## NaSiB3 (space group R-3m, #166), interstitial H
the study of a defect in DD-RSH-CAM (with r2SCAN+rVV10's lattice and size correction) results
donor level below the CBM (DD-RSH-CAM): 1.48 eV
defect acceptor level above the VBM (DD-RSH-CAM): 2.14 eV
min(ET − EV, EC − ET) for the deepest defect level in DD-RSH-CAM: 1.48 eV
DD-RSH-CAM formation energy of H_i⁺ at the VBM referenced to H2 gas: 0.55 eV

## CdLi2GeO4 (space group P21, #4), interstitial H
the study of a defect in DD-RSH-CAM (with r2SCAN's lattice and size correction) results
donor level below the CBM (DD-RSH-CAM): 0.44 eV
defect acceptor level above the VBM (DD-RSH-CAM): 5.68 eV
min(ET − EV, EC − ET) for the deepest defect level in DD-RSH-CAM: 0.44 eV
DD-RSH-CAM formation energy of H_i⁺ at the VBM referenced to H2 gas: -4.03 eV

## Cs2Cd2AsBr3 (space group P-4m2), Br vacancy
the study of a defect in DD-RSH-CAM (on r2SCAN+rVV10's structures) results
donor level below the CBM (DD-RSH-CAM): 0.80 eV
defect acceptor level above the VBM (DD-RSH-CAM): 1.88 eV
DD-RSH-CAM energy separation between the deepest anion vacancy level and the nearer band edge: 0.80 eV

## Mg4KP3 (space group R-3m, #166), P monovacancy
a hydrogen-like model (on r2SCAN's band mass) results
remark: a hydrogen-like estimate
donor level below the CBM (DD-RSH-CAM): 0.04 eV

## SrCN2 (space group Pnnm, #58), N monovacancy
the study of a defect in DD-RSH-CAM (with r2SCAN's lattice and size correction) results
donor level below the CBM (DD-RSH-CAM): 1.94 eV
defect acceptor level above the VBM (DD-RSH-CAM): 5.55 eV
min(ET − EV, EC − ET) for the deepest defect level in DD-RSH-CAM: 1.94 eV

## HgMgSr2P2F2 (space group P-4m2, #115), F monovacancy
the study of a defect in DD-RSH-CAM (with r2SCAN+rVV10's lattice and size correction) results
donor level below the CBM (DD-RSH-CAM): 0.52 eV
DD-RSH-CAM energy separation between the deepest anion vacancy level and the nearer band edge: 0.52 eV

## BN (space group P63mc, #186), substitutional C impurity at the N site
the study of a defect in DD-RSH-CAM (with r2SCAN+rVV10's lattice and size correction) results
donor level below the CBM (DD-RSH-CAM): 7.00 eV
defect acceptor level above the VBM (DD-RSH-CAM): 1.40 eV
min(ET − EV, EC − ET) for the deepest defect level in DD-RSH-CAM: 1.40 eV

## K2SiAs2 (space group Ibam, #72), As monovacancy
the study of a defect in DD-RSH-CAM (with r2SCAN+rVV10's lattice and size correction) results
donor level below the CBM (DD-RSH-CAM): 0.98 eV
defect acceptor level above the VBM (DD-RSH-CAM): 1.36 eV
distance of the deepest V_As defect level from a band edge, calculated with DD-RSH-CAM: 0.98 eV

## AuPO3 (space group C2/c, #15), interstitial H
the study of a defect in DD-RSH-CAM (with r2SCAN+rVV10's lattice and size correction) results
donor level below the CBM (DD-RSH-CAM): 2.34 eV
defect acceptor level above the VBM (DD-RSH-CAM): 1.77 eV
min(ET − EV, EC − ET) for the deepest defect level in DD-RSH-CAM: 1.77 eV
DD-RSH-CAM formation energy of H_i⁺ at the VBM referenced to H2 gas: -0.37 eV

## Al3InO6 (space group R3, #146), interstitial H
the study of a defect in DD-RSH-CAM (with r2SCAN's lattice and size correction) results
donor level below the CBM (DD-RSH-CAM): 1.27 eV
defect acceptor level above the VBM (DD-RSH-CAM): 6.02 eV
min(ET − EV, EC − ET) for the deepest defect level in DD-RSH-CAM: 1.27 eV
DD-RSH-CAM formation energy of H_i⁺ at the VBM referenced to H2 gas: -3.03 eV

## Al3AsS3 (space group C2221, #20), substitutional Ge impurity at the As site
the study of a defect in DD-RSH-CAM (with r2SCAN+rVV10's lattice and size correction) results
donor level below the CBM (DD-RSH-CAM): 2.09 eV
defect acceptor level above the VBM (DD-RSH-CAM): 1.38 eV
min(ET − EV, EC − ET) for the deepest defect level in DD-RSH-CAM: 1.38 eV

## Ag2CaSiS4 (space group I222, #23), interstitial H
the study of a defect in DD-RSH-CAM (in r2SCAN+rVV10's lattice) results
donor level below the CBM (DD-RSH-CAM): 1.32 eV
defect acceptor level above the VBM (DD-RSH-CAM): 0.62 eV
min(ET − EV, EC − ET) for the deepest defect level in DD-RSH-CAM: 0.62 eV

## sulvanite-type TaCu3S4, substitutional P impurity at the S site
the study of a defect in DD-RSH-CAM (with r2SCAN's lattice and size correction) results
donor level below the CBM (DD-RSH-CAM): 3.32 eV
defect acceptor level above the VBM (DD-RSH-CAM): 1.31 eV
min(ET − EV, EC − ET) for the deepest defect level in DD-RSH-CAM: 1.31 eV